First-principles data

compound & functional & remark & forward barrier E$_{a}$,fwd, referenced to the adsorbed reactant [eV] \\
\hline
CH$_{3}$C(CH$_{2}$)C(CH$_{2}$)CH$_{2}$_ads → CH$_{2}$C(CH$_{2}$)C(CH$_{2}$)CH$_{2}$_ads + H_ads on aluminum-terminated RuAl(100) & RPBE//rev-vdW-DF2 & the barrier may be too low, as DFT didn't follow the whole path & 0.98 \\